{"formula": "HgReCl6", "sg": "C2", "xc": "r2SCAN+rVV10", "spin-spiral stabilization energy relative to the most stable collinear configuration [meV per magnetic atom]": 4.4, "pitch length of the magnetic spiral [Å]": 17, "twist rate of the spin spiral [° per nm]": 209}
{"formula": "Hf2Mn3Al", "sg": "R-3m", "xc": "DFT-r2SCAN", "spin-spiral stabilization energy relative to the most stable collinear configuration [meV per magnetic atom]": 0.0, "twist rate of the spin spiral [° per nm]": 0, "angle away from parallel or antiparallel alignment for the spiral's nearest rotating spins [°]": 0.00}